## BaHgO2 (R-3m)
HSEsol results
magnetic moment per atom: 0.00 μ_B/atom

## CoCr2O7 (C2, No. 5)
PBE results
highest magnetic moment on any atom: 2.34 μ_B
μ0M: 0.00 T
energy by which FM order is favored over the best competing order: -5 meV per magnetic atom